Calculated properties

| compound | space group | theory | result | expt. |
|---|---|---|---|---|
| CsNaBC3 | R-3m, rhombohedral | r²SCAN+rVV10 | net magnetization 0.00 μB per atom | - |
| BaCu2S2 | Pnma, orthorhombic | r2SCAN | calculated bandgap energy 1.33 eV | band gap = 2.3 eV (α) |